Computed values

Task: estimate the rev-vdW-DF2 result for the reaction Ni(tmeda)Cl2* → NiCl2* + tmeda* on Al/Ni-terminated NiAl(110) precovered with 7.3 CH3 per nm² (1.64 nm² cell, tmeda: tetramethylethylenediamine) (remark: this method missed its lab check on clean surfaces' barriers; any barrier to entering the layer is left out; DFT didn't follow the whole path).
Answer: apparent activation energy relative to the gas-phase reactant -0.36 eV

Q: What does r2SCAN+rVV10//rev-vdW-DF2 give for the reaction MoH2Cp2* → MoHCp2* + H* on Si-terminated tetragonal MoSi2(112) precovered with 4.8 I per nm² (slab cell with a surface area of 1.65 nm²) (remark: the same calculation in rev-vdW-DF2 missed its lab check on clean surfaces' barriers; the surface itself rearranges; the layer rearranges into a higher form than its reference, and a lower one may exist; any barrier to entering the layer is left out)?
A: The apparent activation energy relative to the gas-phase reactant is -0.42 eV.

Q: What does rev-vdW-DF2 give for the reaction N2H4* → 2 NH2* on Ir(111) precovered with 7.8 F per nm² (1.03 nm² cell) (remark: this method missed its lab check on clean surfaces' barriers; any barrier to entering the layer is left out)?
A: The apparent activation energy relative to the gas-phase reactant is -3.11 eV.

Task: estimate the optB88-vdW//rev-vdW-DF2 result for the reaction Ru(PhEt)(chd)* → Ru(chd)* + PhEt* on Ru(10-15) precovered with 5.9 O per nm² (1.69 nm² cell, PhEt: ethylbenzene, chd: 1,3-cyclohexadiene) (remark: the same calculation in rev-vdW-DF2 missed its lab check on clean surfaces' barriers; the layer rearranges into a higher form than its reference, and a lower one may exist; the search may have missed a lower arrangement of the layer; the top lies below the separated reactants or products).
Answer: apparent activation energy relative to the gas-phase reactant -3.43 eV

Q: What does optB88-vdW//rev-vdW-DF2 give for cleavage of WOF4* into WOF3* + F* on a tetragonal WSi2(112) slab terminated by Si and pre-covered by 3.2 N(CH3)2 per nm² (slab cell with a surface area of 1.24 nm²) (remark: the same calculation in rev-vdW-DF2 missed its lab check on clean surfaces' barriers; any barrier to entering the layer is left out; DFT didn't follow the whole path)?
A: The apparent activation energy relative to the gas-phase reactant is -0.45 eV.

Q: What does RPBE//rev-vdW-DF2 give for the reaction Co(iPr-dad)2* → Co(iPr-dad)* + iPr-dad* on Co/Si-terminated CoSi(100) precovered with 20.5 Co per nm² (1.56 nm² cell, iPr-dad: 1,4-diisopropyl-1,4-diazabutadiene) (remark: the barrier may be far too high, as the path may not begin at the reactant's lowest pose; the surface itself rearranges; may include the slab's own magnetism; DFT didn't follow the whole path)?
A: The apparent activation energy relative to the gas-phase reactant is 2.16 eV.

Q: What does rev-vdW-DF2 give for the N2H4* → 2 NH2* reaction on the (111) facet of Rh carrying 1.9 EtCp ligands per nm² (slab cell with a surface area of 1.57 nm²) (remark: this method missed its lab check on clean surfaces' barriers; any barrier to entering the layer is left out)?
A: The apparent activation energy relative to the gas-phase reactant is -0.69 eV.

Task: estimate the r2SCAN+rVV10//rev-vdW-DF2 result for the reaction Si3H8* → SiH3SiH2* + SiH3* on Si-terminated TaSi2(10-12) precovered with 7.9 CH3 per nm² (1.53 nm² cell) (remark: the same calculation in rev-vdW-DF2 missed its lab check on clean surfaces' barriers; the layer has a lower arrangement that the search missed; the surface itself rearranges; counts from the reactant's rearranged layer; the top may be too high, as its layer is in a higher form than the reactant's; any barrier to entering the layer is left out; further bonds break past the saddle).
Answer: apparent activation energy relative to the gas-phase reactant 0.71 eV

Task: estimate the r2SCAN+rVV10//rev-vdW-DF2 result for the reaction Mo(CH2CHCH2)Cp(CO)2* → Mo(cyclo[CCHCHCHCH])(CH2CHCH2)(CO)2* + H* on Mo(110) precovered with 4.6 O per nm² (slab cell with a surface area of 1.75 nm²) (remark: the same calculation in rev-vdW-DF2 missed its lab check on clean surfaces' barriers; the barrier may be too high, as the path starts above the reactants' lowest state; any barrier to entering the layer is left out).
Answer: apparent activation energy relative to the gas-phase reactant -3.86 eV

Task: estimate the RPBE//rev-vdW-DF2 result for the reaction SiH2Cl2* → SiHCl2* + H* on Si-terminated IrSi(011) (axes b < a < c) precovered with 19.1 Ir per nm² (slab cell with a surface area of 1.57 nm²) (remark: the saddle is mainly another motion than the bond's breaking).
Answer: apparent activation energy relative to the gas-phase reactant 0.36 eV

Q: What does RPBE//rev-vdW-DF2 give for Si3H8* → SiH3SiH2SiH2* + H* on Cl-precovered, Si-terminated Mo3Si(110) (8.9 Cl/nm²) (slab cell with a surface area of 1.35 nm²) (remark: the barrier may be too high, as the path starts above the reactants' lowest state; the saddle has no imaginary mode on a rigid slab; the layer rearranges into a higher form than its reference, and a lower one may exist; the barrier may be too low, as DFT didn't follow the whole path)?
A: The apparent activation energy relative to the gas-phase reactant is 2.77 eV.

Q: What does r2SCAN+rVV10//rev-vdW-DF2 give for the reaction Ni(EtCp)2* → Ni(cyclo[C(CHCH3)CHCHCHCH])(EtCp)* + H* on Ni/Si-terminated NiSi(111) precovered with 3.9 I per nm² (slab cell with a surface area of 1.54 nm²) (remark: the same calculation in rev-vdW-DF2 missed its lab check on clean surfaces' barriers; the layer rearranges into a higher form than its reference, and a lower one may exist; any barrier to entering the layer is left out)?
A: The apparent activation energy relative to the gas-phase reactant is -0.59 eV.